| formula | symmetry | system | functional | mean outward shift of the defect site's first shell of neighbours [Å] | largest shift of a host atom [Å] |
|---|---|---|---|---|---|
| YPtSi2 (yttrium platinum silicide) | P2_1/m | neutral Si vacancy (4-fold site), 32 atoms per supercell | r2SCAN | 0.023 | 0.061 |
| Rh-Ni compound Rh4Ni | I4/mmm | neutral Rh vacancy (next to 4 Ni and 8 Rh), 25 atoms per supercell | r2SCAN | -0.027 | 0.047 |